Simulation summary

NiCu4 (R-3m) by DFT-PBEsol (remark: without LO-TO splitting) -> highest zone-center phonon 302 cm⁻¹
SnGe5Si2 (P3m1), -0.5% uniaxial strain along [0001] by DFT (r2SCAN) -> lattice constant a 4.039 Å, lattice constant c 13.25 Å, density 4.774 g/cm³, mean distance to the nearest neighbour 2.445 Å, shortest distance from Sn to its first shell of neighbours 2.549 Å, longest distance from Sn to its first shell of neighbours 2.625 Å
ZnMn6GeC2 (P4/mmm, #123), under +2.25% shear between [100] and [001] by DFT-PBEsol -> magnetic moment 0.84 μB per atom
ZnNiLaSi (Cmmm, #65) by DFT (r2SCAN) -> volume 18.9 Å³ per atom
AlP (Pa-3, #205), lattice parameters set to AlAs values by hybrid DFT (HSE06) -> computed band gap 1.56 eV; vs measured: unstrained AlP (F-43m): band gap = 2.45 eV (300 K, indirect)
LiCl (Fm-3m, #225), lattice parameters set to LiBr values by GW (G0W0 from PBE) -> computed band gap 8.05 eV; vs measured: unstrained LiCl (rock salt, Fm-3m): band gap = 9.4 eV (mostly low-temperature values)
Ta2Co (Fm-3m, #225), lattice parameters set to CoCu2 values by RPBE -> density of states within about 0.2 eV of the Fermi level 1.337 states/eV per atom, mean Fermi velocity 3.435 10⁵ m/s, spin polarisation near the Fermi level -0.93 %, largest spin moment on one atom 0.090 μB
BaSrOS (R3m) by DFT-PBE -> hole mass (harmonic mean over directions) 0.664 m_e, shear modulus (Hill average) 21.98 GPa, Young's modulus (Hill average) 58.09 GPa, elastic constant C11 76.75 GPa, elastic constant C12 48.95 GPa
quaternary Heusler VMnCoAl (F-43m) by rSCAN (remark: doubtful: the gap is so narrow that the bands may be inverted) -> hole mass (harmonic mean over directions) 0.765 m_e
TiSi2O6 (C222, #21), -0.75% biaxial strain parallel to (100) by DFT-PBEsol -> longest distance from O to its first shell of neighbours 1.799 Å, strain normal to the (100) plane 0.778 %
W4SeTe7 (Pm), +1.5% biaxial strain in the (001) plane by DFT (LDA) -> density of states within about 0.4 eV of the Fermi level 0.298 states/eV per atom, energy relative to the unstrained cell 6.101 meV/atom, mean in-plane stress, positive in tension 2.704 GPa
Mo4S5Te3 (Pm, #6) by PBE+D3(BJ) -> lattice constant a 5.653 Å, lattice constant b 3.273 Å, lattice constant c 12.82 Å, density 6.489 g/cm³, mean distance to the nearest neighbour 2.481 Å, β of the conventional cell 90.09 °
Nb4LiNa3O12 (C2, #5), +1.5% biaxial strain parallel to (001), zero out-of-plane strain by DFT-PBEsol -> energy relative to the unstrained cell 4.711 meV/atom, mean in-plane stress, positive in tension 3.662 GPa
BiAgRbCsCl6 (F-43m, #216) by DFT (LDA) -> hole mass (harmonic mean over directions) 0.413 m_e
4H-ZnS, +1.5% biaxial strain parallel to (0001) by DFT (r2SCAN) -> electron effective mass 0.19 electron masses; vs measured: unstrained ZnS (phase not stated): electron mass = 0.28 m_e (300 K)
Ga5AlN6 (Cm), -1.2% uniaxial strain along [010] by DFT-PBE -> hole mass (harmonic mean over directions) 0.481 m_e, energy relative to the unstrained cell 1.569 meV/atom, uniaxial stress, positive in tension -3.495 GPa